With PBE, we obtain for the (10-10) surface plane of NbC (niobium carbide) (P63/mmc) (d_slab = 12.8 Å) a density of states N(E) averaged over approximately E_F ± 0.2 eV of 0.490 states/eV per atom. With PBE, we obtain for the (1 1 1) surface plane of delta-titanium hydride (Fm-3m) (d_slab = 5.1 Å) a density of states N(E) averaged over approximately E_F ± 0.2 eV of 0.692 states/eV per atom. With LDA, we obtain for the (1 0 0) surface plane of Ni2 Sc2 Sn1 (P4/mbm) (d_slab = 10.5 Å) a density of states N(E) averaged over approximately E_F ± 0.2 eV of 0.574 states/eV per atom. With PBE, we obtain for the (0 0 1) surface plane of ordered W0.4Mo0.6 (C2/m) (d_slab = 8.1 Å) a density of states N(E) averaged over approximately E_F ± 0.2 eV of 0.911 states/eV per atom. Calculations on a slab model of the (010) surface of ordered Ba0.5Sr0.5 (slab thickness ca. 13 Å, Miller indices {110} referred to the underlying cubic lattice) with PBE yield a density of states N(E) averaged over approximately E_F ± 0.2 eV of 1.199 states/eV per atom. Calculations on the (1 1 0) surface plane of Ge2 Si2 Ti1 V1 (F222) (d_slab = 8.2 Å) with r2SCAN yield a density of states N(E) averaged over approximately E_F ± 0.2 eV of 0.689 states/eV per atom. Calculations on CsCl-type CoFe with AM05 yield a density of states N(E) averaged over approximately E_F ± 0.2 eV of 0.724 states/eV per atom, a ⟨v_F⟩ of 3.786 10⁵ m/s, a degree of spin polarisation around E_F of -55.64 % and a largest atomic spin magnetic moment of 2.768 μB. As measured, it has an ordered moment of 3 μB (CuZn type, for Fe, ordered state). Calculations on the (11-20) surface plane of C1 Mo1 N1 Ta1 (P3m1) (d_slab = 5.9 Å) with PBE yield a density of states N(E) averaged over approximately E_F ± 0.2 eV of 0.426 states/eV per atom. With optB88-vdW, we obtain for a 2D form of Al1 I2 Ti5 (I4/mmm) (layer count 1) a density of states N(E) averaged over approximately E_F ± 0.2 eV of 1.030 states/eV per atom. Calculations on a slab model of the (100) surface of InBi (indium bismuthide) (around 7 angstroms thick, outermost bismuth swapped out for arsenic) with PBE (remark: doubtful) yield a density of states N(E) averaged over approximately E_F ± 0.2 eV of 0.293 states/eV per atom. Calculations on a (10-10) film of InP (about 10 Å thick) with PBE yield a density of states N(E) averaged over approximately E_F ± 0.2 eV of 0.485 states/eV per atom. Calculations on the (1 1 0) surface plane of half-Heusler MgCuSn (d_slab = 4.4 Å) with LDA (remark: doubtful) yield a density of states N(E) averaged over approximately E_F ± 0.2 eV of 0.525 states/eV per atom. Calculations on the (111) surface of W3Ni (Pm-3m) (8.9 Å film) with PBE yield a density of states N(E) averaged over approximately E_F ± 0.2 eV of 1.106 states/eV per atom. Calculations on a 2D form of S1 Se1 Ti1 (P63mc) (2 ML) with LDA yield a density of states N(E) averaged over approximately E_F ± 0.2 eV of 0.276 states/eV per atom. With PBE, we obtain for MnP-type nickel monosilicide a density of states N(E) averaged over approximately E_F ± 0.2 eV of 0.256 states/eV per atom. Calculations on ZrTiSi2 (Pmc21) with LDA yield a density of states N(E) averaged over approximately E_F ± 0.2 eV of 0.312 states/eV per atom.